Simulation summary

Formula & System & Method & Remark & Result \\
\hline
interstitial H near the interface of nitrided SiO2 on 4H-SiC(11-20) & 6.8 Å into the 4H-SiC from interface 2, bonded to 1 C at charge +1, bonded to 4 Si at charge -1 & TASK & one site in one model; a metastable level in HSE06; the same calculation in HSE06 missed its lab check & transition level above valence band of 4H-SiC (+1/0) 2.22 eV; transition level above valence band of 4H-SiC (0/-1) 0.74 eV \\
near-interface O vacancy in Al$_2$O$_3$/4H-SiC(0001) & 1.8 Å into the amorphous Al2O3 from interface 2, the C face, (000-1), of 4H-SiC against Al2O3, at a site bonded to 3 Al & HISS & one site in one model; the same calculation in HSE06 missed its lab check & transition level above valence band of 4H-SiC (+1/0) 1.69 eV \\